We ran B3LYP-D4/C-PCM with 12 explicit outer waters on aqueous [Hf(C5HF6O2)(OH)3(H2O)] (octahedral, singlet, ligand bound by 2 carbonyl O; ligand, in any protonation state: hexafluoroacetylacetonate) and found that its mean bond length from Hf to the ligand's carbonyl O is 2.258 Å, its mean bond length from Hf to hydroxide is 2.011 Å, its mean bond length from Hf to water is 2.226 Å, its number of hydrogen bonds donated to the outer waters is 5 and its number of hydrogen bonds accepted from the outer waters is 4.